Simulation summary

InP, tin–oxygen defect pair (SnIn–OP), q = 0, C3v; RPBE at r²SCAN's lattice; mean distance from O to 3 In neighbours (for the defect's O, 64-site cell, one k-point): 2.205 Å